DFT results

DFT-HSE06 gives the (001) surface of SrGeSe$_3$ (space group C2/m, monoclinic) (18.8 Å thick) a computed band gap E$_g$ of 2.2 eV.
DFT-HSE06 gives the (010) surface of TiCu2 (space group Cmcm) (11.3 Å film) a computed band gap E$_g$ of 0.0 eV.
r2SCAN+D4 predicts that Li$_\text{Mg}$ (site 2 of 2) in Mg$_2$Cd$_4$SeTe$_5$ (space group Pmm2, orthorhombic) (on 1 of 4 sublattice sites) has a computed max. energy gap near E$_F$ of 1.609 eV and a computed electronic gap between occupied and empty levels of 0.000 eV.
DFT-r2SCAN gives Li$_\text{Nb}$ in Nb$_3$S$_4$ (space group P6$_3$/m, hexagonal) (on 1 of 12 sublattice sites) a substitutional energy of 0.3 eV.
optB88-vdW gives NaBaNb$_2$O$_6$ (space group P4/mmm, tetragonal) an average DOS within approximately ±0.4 eV of the Fermi level of 0.184 states/eV per atom.
HSE12 gives Ga2AlInP3As (space group Pm) an electron band mass of 0.14 m_0.
r2SCAN+rVV10 gives Ge$_\text{Ru}^{0}$ in Ru$_2$GeSi (space group Fm$\bar{3}$m, cubic) (supercell of 32 atoms) an average DOS within approximately ±0.4 eV of the Fermi level of 0.279 states/eV per atom.
DFT-r2SCAN gives Si$_\text{Sb}^{0}$ in Zr$_6$SiSb$_2$ (space group P31m, trigonal) (relative to the pure elements, supercell of 27 atoms) a formation energy E$_f$ of 0.2 eV.